substitutional Mg at the Ir site of the Σ5 (310)[001] symmetric tilt grain boundary in CsCl-type IrAl, one solute atom per 0.85 nm²
functional: RPBE
remark: not checked against measurements
energy change on moving the solute from a substitutional site in bulk IrAl to the most stable segregation site: -1.06 eV

P substituting for Ir at the coincidence interface of IrAl(110) with Ta-terminated WC-type TaN(0001), one solute atom per 1.14 nm², matched at 9:16 surface cells, rotated by 5.9°, TaN strained by -0.4% and -4.2%
functional: r2SCAN
remark: not checked against measurements; an idealized interface, with no sites tried inside the TaN
energy change on moving the solute from a substitutional site in bulk IrAl to the most stable segregation site: -2.16 eV